Q: What does r2SCAN ΔSCF on r2SCAN+rVV10 geometries give for a Cl atom (in Cl5Mo; bonded to Mo; accepting an H bond from O; one of 5 alike) of reacted MoCl5 (turned into Cl5HMoO (with OH from the slab, with no bond to the surface)) on hydroxylated α-Al2O3(0001), with 15.3 bridging OH per nm² (coverage 0.73 per nm²) (remark: its lab check passed, but had no case like this; other products may be lower)?
A: The core-level Cl 2p3/2 binding energy (from the vacuum level of the adsorbate-free surface, calibrated to one measured line) is 202.56 eV.

Task: estimate the HSE06 ΔSCF on r2SCAN+rVV10 geometries result for a Cl atom (bonded to Mo) of intact adsorbed MoCl5 on bare (100)-oriented silicon surface with asymmetric dimers in a primitive (2×2) pattern (coverage 0.85 × 10¹⁴ cm⁻²) (remark: its lab check passed, but had no case like this; may be in another magnetic state; at best metastable, as a reacted form is lower; less sure, as electrons probably drifted into a level that the hole pulls down).
Answer: core-level Cl 2p3/2 binding energy (from the vacuum level of the adsorbate-free surface, calibrated to one measured line) 203.71 eV

Task: estimate the HSE06 ΔSCF on r2SCAN+rVV10 geometries result for a Cl atom (bonded to Si, and to Si of the surface) of intact adsorbed SiMe3Cl on bare Si₀.₅Ge₀.₅(100) slab with surface dimers buckled in a p(2 × 2) pattern (coverage 0.82 × 10¹⁴ cm⁻²) (remark: its lab check passed, but had no case like this; one random arrangement of the alloy; at best metastable, as a reacted form is lower).
Answer: core-level Cl 2p3/2 binding energy (from the vacuum level of the adsorbate-free surface, calibrated to one measured line) 205.18 eV

Q: What does HSE06 ΔSCF on r2SCAN+rVV10 geometries give for a Cl atom (bonded to Hf of the surface; accepting an H bond from O) of reacted SiMeCl3 (split into CH3Cl2Si (on Hf and O) and Cl (on Hf)) on (1̄11)-oriented monoclinic HfO₂ after surface hydroxylation (2.3 × 10¹⁴ terminal and 2.3 × 10¹⁴ bridging OH groups/cm²) (coverage 0.76 × 10¹⁴ cm⁻²) (remark: its lab check passed, but had no case like this; other products may be lower)?
A: The core-level Cl 2p3/2 binding energy (from the vacuum level of the adsorbate-free surface, calibrated to one measured line) is 202.87 eV.